Computed values

Formula; Space group; Functional; Relative energy vs. P-62m ordering [meV atom⁻¹]
Ba2PbBr3I3; P-6; PET-OMAD-S (machine-learned potential); -3.482
NbMoC2; P-6; r2SCAN meta-GGA; 0.595